Computed values

crystal  space group  case  theory  remark  distance from the Cu atom to its nearest neighbour, Si (charge +1) [Å]  displacement of the Cu atom from the lattice site (charge +1) [Å]
ordered Ge$_{0.25}$Si$_{0.75}$  P$\bar{4}$m2  Cu at the Si position, ordered alloy, Wyckoff 2g, site coordination 2 Si + 2 Ge, d$_{avg}$ = 2.38 Å  HSE06  this charge state isn't settled  2.28  0.19